At the r2SCAN+rVV10 level, C₈H₉NO₆ (Pc) shows a m_e* along b of 1.4 mₑ, a m_e* along a of 3.4 mₑ and a conduction-band effective mass normal to the (001) plane of 27 mₑ.
According to r2SCAN+rVV10, C19H13N3 (P-1) has an effective electron mass at 2° to the [11̄0] direction of 9.7 mₑ and an effective electron mass at 14° to the [110] direction of 38 mₑ.
At the r2SCAN+rVV10 level, AuSbSe (Pca2₁) shows an electron effective mass m_e* along the c direction of 0.16 mₑ, a m_e* along a of 0.29 mₑ and a m_e* along b of 0.50 mₑ.
According to r2SCAN+rVV10, KLi(NH2)2 (Pnma) has a m_e* along b of 0.48 mₑ, an electron effective mass m_e* along the c direction of 0.52 mₑ and a m_e* along a of 0.56 mₑ.
At the r2SCAN+U level, CsMnGa₂(PO₄)₃·2H₂O (C2/c) shows an electron effective mass along a direction 7° from [100] of 0.52 mₑ and an electron mass transverse to that direction of 0.45 mₑ.
According to DFT-r2SCAN, BeAlH₅ (P2₁) has an effective mass of electrons at an angle of 12° to the crystallographic c axis of 0.73 mₑ, a m_n* at 12° to the bc-plane normal of 2.2 mₑ and a m_e* along b of 2.7 mₑ.
According to DFT-r2SCAN, Sr₇TiN₆ (Pbcn) has an electron effective mass m_e* along the c direction of 0.46 mₑ, a m_e* along b of 0.72 mₑ and a m_e* along a of 0.75 mₑ.
According to DFT-r2SCAN, Tl₂NpO₂F₄ (C2/m) has a m_e* along b of 9.7 mₑ.
At the r2SCAN+rVV10 level, Rb₄Au₂SbP (Amm2) shows a m_e* along a of 0.26 mₑ, a m_e* along b of 0.57 mₑ and an electron effective mass m_e* along the c direction of 0.66 mₑ.
According to r2SCAN+rVV10, Li3LuI6 (C2) has a m_n* at 13° to the bc-plane normal of 0.93 mₑ, a m_e* along b of 1.0 mₑ and an effective mass of electrons at an angle of 13° to the crystallographic c axis of 1.2 mₑ.
At the DFT-r2SCAN level, AgZnPO₄ (silver zinc phosphate) (P2₁) shows a m_n* at 2° to the bc-plane normal of 0.43 mₑ, an effective mass of electrons at an angle of 2° to the crystallographic c axis of 0.45 mₑ and a m_e* along b of 0.46 mₑ.
According to r2SCAN+U, KMnHP₃O₁₀ (P1̄) has an electron effective mass along [11̄1] of 1.4 mₑ and an effective electron mass at 20° to the [11̄1̄] direction of 22 mₑ.
At the r2SCAN+U level, Zn₃CoO₄ (Pmn2₁) shows an electron effective mass m_e* along the c direction of 0.25 mₑ, a m_e* along b of 0.26 mₑ and a m_e* along a of 0.26 mₑ.
According to r2SCAN+U+rVV10, KLiWBr6 (P-31c) has a conduction-band effective mass parallel to the ab plane of 2.1 mₑ and an electron effective mass m_e* along the c direction of 2.0 mₑ.
According to DFT-r2SCAN, Cu₂ZrTeS₂ (C2/m) has a m_e* along b of 0.18 mₑ, an effective mass of electrons at an angle of 28° to the normal of the ab plane of 1.0 mₑ and an effective electron mass at 10° to the [101̄] direction of 3.0 mₑ.
At the r2SCAN+rVV10 level, KCaGeBr₅ (C2/c) shows an effective mass of electrons at an angle of 10° to the crystallographic c axis of 0.77 mₑ, a m_n* at 10° to the bc-plane normal of 2.5 mₑ and a m_e* along b of 3.2 mₑ.
At the r2SCAN+U level, β-Co2As2O7 (C2/m) shows an effective mass of electrons at an angle of 35° to the crystallographic c axis of 0.35 mₑ, a m_e* along b of 0.40 mₑ and a m_n* at 35° to the bc-plane normal of 0.43 mₑ.
At the DFT-r2SCAN level, AcZnSnH (P3m1) shows a conduction-band effective mass parallel to the ab plane of 0.41 mₑ and an electron effective mass m_e* along the c direction of 0.50 mₑ.
At the r2SCAN+rVV10 level, RbK₅As₂ (P3m1) shows a conduction-band effective mass parallel to the ab plane of 0.19 mₑ and an electron effective mass m_e* along the c direction of 0.14 mₑ.
According to DFT-r2SCAN, Na₂PbRh₂O₆ (C2/m) has an effective mass of electrons at an angle of 4° to the normal of the ab plane of 0.81 mₑ and an electron mass transverse to that direction of 0.72 mₑ.
At the r2SCAN+U level, FeAlW₂O₈ (P1̄) shows an effective electron mass at 13° to the [111̄] direction of 18 mₑ and an effective electron mass at 27° to the [11̄1] direction of 25 mₑ.
At the DFT-r2SCAN level, RbLu(SeO4)2 (P-3) shows a conduction-band effective mass parallel to the ab plane of 0.58 mₑ and an electron effective mass m_e* along the c direction of 0.68 mₑ.
At the DFT-r2SCAN level, RbNaLi₆Si₂O₈ (C2/m) shows an effective mass of electrons at an angle of 13° to the normal of the ab plane of 0.52 mₑ, an electron effective mass along a direction 13° from [100] of 0.54 mₑ and a m_e* along b of 0.58 mₑ.
According to r2SCAN+rVV10, K₁₀O₃Br₄ (I4/mmm) has a conduction-band effective mass parallel to the ab plane of 0.41 mₑ and an electron effective mass m_e* along the c direction of 0.47 mₑ.
At the DFT-r2SCAN level, YInGa₂S₆ (C2/c) shows an effective electron mass at 4° to the [101̄] direction of 0.27 mₑ, an effective mass of electrons at an angle of 22° to the normal of the ab plane of 0.34 mₑ and a m_e* along b of 0.38 mₑ.
At the r2SCAN+rVV10 level, Tl4Sc3NpTe8 (R-3m) shows a conduction-band effective mass parallel to the ab plane of 0.68 mₑ and an electron effective mass m_e* along the c direction of 29 mₑ.
At the r2SCAN+rVV10 level, AsPS3 (Ima2) shows an electron effective mass m_e* along the c direction of 0.42 mₑ, a m_e* along a of 1.3 mₑ and a m_e* along b of 1.4 mₑ.
According to r2SCAN+rVV10, RbLiSnSe2 (C2/m) has a m_e* along b of 0.18 mₑ, an electron effective mass along a direction 3° from [100] of 0.60 mₑ and an effective mass of electrons at an angle of 3° to the normal of the ab plane of 2.1 mₑ.
At the DFT-r2SCAN level, Bi(CO₃)F (P6̄2m) shows a conduction-band effective mass parallel to the ab plane of 2.2 mₑ and an electron effective mass m_e* along the c direction of 0.47 mₑ.
At the DFT-r2SCAN level, MgTaNbO6 (P21212) shows an electron effective mass m_e* along the c direction of 11 mₑ, a m_e* along a of 14 mₑ and a m_e* along b of 24 mₑ.
According to DFT-r2SCAN, Ba4FeGa2S6F4 (Pnma) has an electron effective mass m_e* along the c direction of 2.6 mₑ and a m_e* along a of 45 mₑ.
At the r2SCAN+rVV10 level, CuAuAl₂Te₄ (I4̄) shows a conduction-band effective mass parallel to the ab plane of 0.12 mₑ and an electron effective mass m_e* along the c direction of 0.13 mₑ.